{"formula": "PbMn2F6", "sg": "P-31m", "case": "spins alternating (0001) planes", "xc": "PBEsol0", "remark": "doubtful: it includes the strain energy of another functional's geometry", "energy relative to the ferromagnetic start [meV per Mn atom]": -1.67}
{"formula": "monoclinic ordered In0.8Al0.2As", "sg": "Cm", "case": "+0.75% biaxial strain in the (100) plane", "xc": "HSE06", "calculated band gap [eV]": 0.75}
{"formula": "CaFe2Si2", "sg": "I4/mmm", "case": "-1% uniaxial strain along [001]", "xc": "PBEsol", "density of states within about 0.2 eV of the Fermi level [states/eV per atom]": 0.872, "spin polarisation near the Fermi level [%]": -38.36, "largest spin moment on one atom [μB]": 0.647, "magnetocrystalline anisotropy (positive for an easy axis) [meV/atom]": -0.010, "magnetocrystalline anisotropy per volume (positive for an easy axis) [MJ/m³]": -0.107, "orbital moment of the most magnetic element [μB]": 0.017}
{"formula": "Pd6AuCu2Sn3", "sg": "Pmmm", "case": "-2.25% biaxial strain in the (010) plane, other dimensions held", "xc": "PBEsol", "lowest optical phonon at the zone centre (negative if imaginary) [cm⁻¹]": 64.80}
{"formula": "tetragonal Cu2CdGeTe4", "sg": "I-42m", "xc": "r²SCAN+D3(BJ)", "calculated band gap [eV]": 0.15}
{"formula": "trigonal Sc2O2Se", "sg": "P-3m1", "xc": "PBEsol", "mean electron effective mass [m_e]": 0.74}
{"formula": "tetragonal CaPdAl6", "sg": "P4/mmm", "xc": "PBEsol", "reflectance at 589 nm [%]": 61.93, "refractive index at 589 nm": 3.799, "extinction coefficient at 589 nm": 4.109, "refractive index at 193 nm": 0.751, "extinction coefficient at 193 nm": 1.894}
{"formula": "rock-salt YN", "sg": "Fm-3m", "case": "+1.5% uniaxial strain along [001], other dimensions held", "xc": "PBEsol", "onset of strong absorption (10 per μm) [eV]": 0.869, "reflectance at 589 nm [%]": 28.55, "refractive index at 589 nm": 2.865, "extinction coefficient at 589 nm": 1.049, "refractive index at 193 nm": 2.501, "extinction coefficient at 193 nm": 1.302}